Calculated properties

1. orthorhombic Hf2ZrNiPt2Al3 [Amm2, orthorhombic]: r²SCAN real part of the dielectric function at 633 nm 4.5, optical dielectric constant (imaginary part, 633 nm) 27
2. monoclinic Y4Sb2PTe [P2/m, monoclinic]: r2SCAN+rVV10 real part of the dielectric function at 633 nm 8.6, optical dielectric constant (imaginary part, 633 nm) 8.5